{"compound": "B1 MgO", "system": "diffusion of the Na_Mg-V_Mg complex, path: the lowest for long-range travel, charge -3", "method": "r2SCAN", "remark": "the pair may not be bound; a rival form or path lies close; not checked against measurements", "migration volume (positive if pressure raises the barrier) [Å3]": 3.8, "strain derivative of the migration barrier for biaxial strain in the (001) plane (tensile positive), minimum over orientations [meV/%]": -152, "highest slope of migration energy vs. tensile biaxial strain in the (001) plane among hop orientations [meV/%]": -6, "min. dE_m/dε over orientations (uniaxial stress ∥ [110], tensile ε > 0) [meV/%]": -166, "largest (most positive) strain coefficient of the migration energy among orientations, under uniaxial tension along [110] [meV/%]": 22}
{"compound": "hexagonal La₂O₃", "system": "diffusion of interstitial hydrogen, path: the lowest for long-range travel within one plane, charge +1", "method": "HSE06", "remark": "a rival form or path lies close; not checked against measurements", "migration volume (positive if pressure raises the barrier) [Å3]": -1.1, "strain derivative of the migration barrier for biaxial strain in the (001) plane (tensile positive) [meV/%]": 125, "min. dE_m/dε over orientations (uniaxial stress ∥ [100], tensile ε > 0) [meV/%]": 11, "largest (most positive) strain coefficient of the migration energy among orientations, under uniaxial tension along [100] [meV/%]": 42}
{"compound": "bixbyite In₂O₃", "system": "diffusion of interstitial chlorine, path: the lowest for long-range travel, charge +1", "method": "r2SCAN", "remark": "a rival form or path lies close; not checked against measurements", "migration volume (positive if pressure raises the barrier) [Å3]": 0.6, "strain derivative of the migration barrier for biaxial strain in the (001) plane (tensile positive), minimum over orientations [meV/%]": -76, "highest slope of migration energy vs. tensile biaxial strain in the (001) plane among hop orientations [meV/%]": 91, "min. dE_m/dε over orientations (uniaxial stress ∥ [110], tensile ε > 0) [meV/%]": -70, "largest (most positive) strain coefficient of the migration energy among orientations, under uniaxial tension along [110] [meV/%]": 62}
{"compound": "ordered Hf₀.₅Zr₀.₅O₂", "space_group": "Pc", "system": "diffusion of interstitial nitrogen, an ordered alloy, path: the lowest for long-range travel along one line, charge -3", "method": "HSE06", "remark": "a rival form or path lies close; not checked against measurements", "migration volume (positive if pressure raises the barrier) [Å3]": -3.5, "strain derivative of the migration barrier for biaxial strain in the (001) plane (tensile positive) [meV/%]": 155, "strain derivative of the migration barrier for uniaxial stress along [100] (tensile strain positive) [meV/%]": 80}
{"compound": "face-centered cubic Ir", "system": "diffusion of the Zn_Ir-V_Ir complex, path: the lowest for long-range travel", "method": "PBEsol", "remark": "this method missed its lab check", "migration volume (positive if pressure raises the barrier) [Å3]": 2.1, "strain derivative of the migration barrier for biaxial strain in the (111) plane (tensile positive), minimum over orientations [meV/%]": -132, "highest slope of migration energy vs. tensile biaxial strain in the (111) plane among hop orientations [meV/%]": -48, "min. dE_m/dε over orientations (uniaxial stress ∥ [100], tensile ε > 0) [meV/%]": -148, "largest (most positive) strain coefficient of the migration energy among orientations, under uniaxial tension along [100] [meV/%]": 42}
{"compound": "hcp Ru", "space_group": "P63/mmc", "system": "Ru migration by the vacancy mechanism, path: a nearest-neighbour hop in the basal plane", "method": "RPBE", "remark": "the same calculation in PBEsol missed its lab check", "migration volume (positive if pressure raises the barrier) [Å3]": 3.0, "strain derivative of the migration barrier for biaxial strain in the (001) plane (tensile positive) [meV/%]": -71, "min. dE_m/dε over orientations (uniaxial stress ∥ [100], tensile ε > 0) [meV/%]": -53, "largest (most positive) strain coefficient of the migration energy among orientations, under uniaxial tension along [100] [meV/%]": 27}
{"compound": "MnP-type NiSi", "system": "diffusion of the Zn_Ni-V_Ni complex, path: the lowest for long-range travel along one line", "method": "RPBE", "remark": "a rival form or path lies close; not checked against measurements", "migration volume (positive if pressure raises the barrier) [Å3]": 9.5, "strain derivative of the migration barrier for biaxial strain in the (001) plane (tensile positive) [meV/%]": 80, "strain derivative of the migration barrier for uniaxial stress along [100] (tensile strain positive) [meV/%]": -59}
{"compound": "baddeleyite (O₂Zr)", "system": "diffusion of interstitial boron, path: the lowest for long-range travel along one line, charge +3", "method": "PBEsol", "remark": "a rival form or path lies close; not checked against measurements", "migration volume (positive if pressure raises the barrier) [Å3]": -6.9, "strain derivative of the migration barrier for biaxial strain in the (001) plane (tensile positive) [meV/%]": -86, "strain derivative of the migration barrier for uniaxial stress along [100] (tensile strain positive) [meV/%]": 41}